Calculated properties

crystal  space group  case  method  remark  result
Sr4AlGaTe8  Pm  -  HSE  -  electronic DOS in a window of about ±0.4 eV centered on the Fermi energy 0.048 states/eV per atom
Eu<sub>2</sub>GeSe<sub>4</sub>  P2<sub>1</sub>, No. 4  La incorporated on the Eu sublattice (LaEu) (site 1 of 2), substitution level 1/8  GGA-PBEsol  -  electronic DOS in a window of about ±0.4 eV centered on the Fermi energy 2.045 states/eV per atom; spin polarization ratio near the Fermi energy 96.16 %; net magnetic moment of the simulation cell (spin only) 48 μ_B; largest atomic spin magnetic moment 6.757 μ_B
Ru<sub>4</sub>RhAl<sub>5</sub>  P4/mmm, No. 123  Co incorporated on the Ru sublattice (CoRu) (site 1 of 2), substitution level 1/16  GGA-PBEsol  -  electronic DOS in a window of about ±0.4 eV centered on the Fermi energy 0.618 states/eV per atom
TaW7  P4/mmm  Zr substituting for Ta, 1 in 4  SOGGA  -  electronic DOS in a window of about ±0.4 eV centered on the Fermi energy 0.401 states/eV per atom
Ni<sub>3</sub>In  P6<sub>3</sub>/mmc, No. 194  Al incorporated on the In sublattice (AlIn), substitution level 1/6  HSE  -  electronic DOS in a window of about ±0.4 eV centered on the Fermi energy 0.354 states/eV per atom; spin polarization ratio near the Fermi energy -31.59 %; largest atomic spin magnetic moment 0.711 μ_B
triclinic NbS<sub>3</sub>  -  Cr incorporated on the Nb sublattice (CrNb) (site 1 of 2), substitution level 1/8  rVV10  -  electronic DOS in a window of about ±0.4 eV centered on the Fermi energy 0.168 states/eV per atom; spin polarization ratio near the Fermi energy 5.35 %; net magnetic moment of the simulation cell (spin only) 2.999 μ_B; largest atomic spin magnetic moment 2.607 μ_B
Zr<sub>2</sub>PdNi<sub>3</sub>In<sub>2</sub>  P-4m2, No. 115  neutral Ni vacancy defect (VNi) (site 3 of 3), 32-atom supercell  HSE  -  electronic DOS in a window of about ±0.4 eV centered on the Fermi energy 0.519 states/eV per atom
La<sub>3</sub>YSb<sub>4</sub>  Cmmm, No. 65  Zr incorporated on the Y sublattice (ZrY), substitution level 1/4  HSE  -  electronic DOS in a window of about ±0.4 eV centered on the Fermi energy 0.143 states/eV per atom
Y<sub>2</sub>Pd<sub>3</sub>RhGe<sub>4</sub>  P-4m2, No. 115  neutral Pd vacancy defect (VPd) (5-fold site), 40-atom supercell  optB88-vdW  -  electronic DOS in a window of about ±0.4 eV centered on the Fermi energy 0.520 states/eV per atom
Sn<sub>7</sub>Ge<sub>3</sub>Si<sub>4</sub>  P1, No. 1  neutral Si vacancy defect (VSi) (site 1 of 4), 42-atom supercell  AM05  doubtful: a label or description may not fit the structure that was computed  electronic DOS in a window of about ±0.4 eV centered on the Fermi energy 0.217 states/eV per atom
TiNbWAl<sub>9</sub>  Cm, No. 8  Hf incorporated on the Nb sublattice (HfNb), substitution level 1/5  GGA-PBEsol  -  electronic DOS in a window of about ±0.4 eV centered on the Fermi energy 0.286 states/eV per atom
Ta<sub>2</sub>CSe<sub>2</sub>  C2/m, No. 12  -  OFR2  -  electronic DOS in a window of about ±0.4 eV centered on the Fermi energy 0.216 states/eV per atom
V<sub>4</sub>MnAl  P4/mmm, No. 123  Ti incorporated on the vanadium sublattice (Ti<sub>V</sub>) (next to 4 Al, 1 Mn and 9 V), substitution level 1/16  MS0  -  electronic DOS in a window of about ±0.4 eV centered on the Fermi energy 1.030 states/eV per atom
MoRu2  P3m1  Mn substituting for Mo (site 2 of 4), 25% Mn  vdW-DF3-opt2  -  electronic DOS in a window of about ±0.4 eV centered on the Fermi energy 0.927 states/eV per atom
TaRuCo<sub>2</sub>  I4/mmm, No. 139  neutral Ta vacancy defect (VTa), 32-atom supercell  LDA  -  electronic DOS in a window of about ±0.4 eV centered on the Fermi energy 1.292 states/eV per atom
Ta<sub>3</sub>Mo<sub>2</sub>  P4/mmm, No. 123  neutral O in an interstitial position (O<sub>i</sub>), 40-atom supercell  SG4  -  electronic DOS in a window of about ±0.4 eV centered on the Fermi energy 0.764 states/eV per atom
CoCu<sub>2</sub>Al<sub>3</sub>  P3m1, No. 156  neutral Al vacancy defect (VAl) (next to 9 Al and 3 Cu), 54-atom supercell  r²SCAN  -  electronic DOS in a window of about ±0.4 eV centered on the Fermi energy 0.409 states/eV per atom; spin polarization ratio near the Fermi energy -21.21 %; net magnetic moment of the simulation cell (spin only) 7.804 μ_B; largest atomic spin magnetic moment 1.047 μ_B
ZrNbRu<sub>2</sub>  P4/mmm, No. 123  neutral Nb antisite on the Zr site (NbZr), 32-atom supercell  r²SCAN  -  electronic DOS in a window of about ±0.4 eV centered on the Fermi energy 0.796 states/eV per atom
hcp Ag  -  -  LDA  -  electronic DOS in a window of about ±0.4 eV centered on the Fermi energy 0.280 states/eV per atom
BaPtBiO<sub>6</sub>  P312, No. 149  -  LDA  -  electronic DOS in a window of about ±0.4 eV centered on the Fermi energy 0.614 states/eV per atom
WGe2  I4/mmm  Re substituting for W, 1 in 9  HSE  -  electronic DOS in a window of about ±0.4 eV centered on the Fermi energy 0.158 states/eV per atom
VTaCSi  P-3m1  neutral Ta vacancy, 32-atom cell  HSE  -  electronic DOS in a window of about ±0.4 eV centered on the Fermi energy 0.297 states/eV per atom
MgPt<sub>4</sub>PdSb  P4/mmm, No. 123  -  AM05  -  electronic DOS in a window of about ±0.4 eV centered on the Fermi energy 0.433 states/eV per atom
RuCo5Cu2  P-6m2  Mn substituting for Co (site 2 of 3), 20% Mn  GGA-PBEsol  doubtful  electronic DOS in a window of about ±0.4 eV centered on the Fermi energy 1.146 states/eV per atom; spin polarization ratio near the Fermi energy -15.06 %; net magnetic moment of the simulation cell (spin only) 4.876 μ_B; largest atomic spin magnetic moment 1.601 μ_B